Li2BaGe [No. 59]
functional: DFT (r2SCAN)
energy of formation: -0.47 eV/atom

SbSCl [No. 12]
functional: r2SCAN+D4
energy of formation: -0.65 eV/atom

Li6BeGeSi [P-6m2]
functional: DFT (r2SCAN)
energy of formation: -0.25 eV/atom

AlB4O6N [No. 186]
functional: DFT (r2SCAN)
energy of formation: -2.57 eV/atom

Na4MgCr3O12 [No. 82]
functional: DFT (r2SCAN)
energy of formation: -2.09 eV/atom

AuScSe2 [No. 166]
functional: DFT (r2SCAN)
energy of formation: -1.19 eV/atom

Ba4As2O [No. 107]
functional: r2SCAN+rVV10
energy of formation: -1.81 eV/atom

Na2Pb2O3 [No. 5]
functional: DFT (r2SCAN)
energy of formation: -1.34 eV/atom

CuHfTaSe5 [No. 36]
functional: r2SCAN+rVV10
energy of formation: -0.98 eV/atom

K2LuZn3Ge3 [No. 156]
functional: DFT (PBEsol)
energy of formation: -0.25 eV/atom

CuTh2(PO4)3 [No. 15]
functional: DFT (r2SCAN)
energy of formation: -2.92 eV/atom

LuZrGe [No. 139]
functional: DFT (r2SCAN)
energy of formation: -0.74 eV/atom

Hf2CuH3 [No. 129]
functional: DFT (r2SCAN)
energy of formation: -0.43 eV/atom

CsSnCl3 [Cmc21]
functional: r2SCAN+rVV10
energy of formation: -1.69 eV/atom

Sr2GaNbO6 [R-3]
functional: DFT (r2SCAN)
energy of formation: -2.98 eV/atom

GaAl(BO3)2 [R-3]
functional: DFT (r2SCAN)
energy of formation: -2.65 eV/atom

Sc3NiC4 [No. 71]
functional: r2SCAN+rVV10
energy of formation: -0.57 eV/atom

TlZrS2 [No. 166]
functional: DFT (r2SCAN)
energy of formation: -1.36 eV/atom

CdZnP2S6 [No. 5]
functional: r2SCAN+rVV10
energy of formation: -0.53 eV/atom

Ta2P [Pnnm]
functional: DFT (r2SCAN)
energy of formation: -0.82 eV/atom

Pd6TlTe2 [No. 107]
functional: r2SCAN+rVV10
energy of formation: -0.33 eV/atom

ScBeSiAs [No. 129]
functional: DFT (r2SCAN)
energy of formation: -0.58 eV/atom

ScMgH4 [P4/mmm]
functional: DFT (r2SCAN)
energy of formation: -0.45 eV/atom

Ba2B3S6F [No. 174]
functional: hybrid DFT (HSE06)
energy of formation: -1.42 eV/atom

HfSiS [No. 129]
functional: DFT (r2SCAN)
energy of formation: -1.26 eV/atom

Ti3W2NiSi3 [No. 38]
functional: DFT (PBE)
energy of formation: -0.64 eV/atom

K2Be2TeS4 [Cccm]
functional: r2SCAN+rVV10
energy of formation: -1.01 eV/atom

Ca2ZnAl3 [R-3m]
functional: DFT (r2SCAN)
energy of formation: -0.34 eV/atom

WP4 [No. 15]
functional: rev-vdW-DF2
energy of formation: -0.27 eV/atom

K2MgTa2O7 [No. 166]
functional: hybrid DFT (HSE06)
energy of formation: -2.57 eV/atom

Ca2CoRhH6 [No. 225]
functional: DFT (r2SCAN)
energy of formation: -0.55 eV/atom

Rh2FeGa [No. 225]
functional: DFT (r2SCAN)
energy of formation: -0.55 eV/atom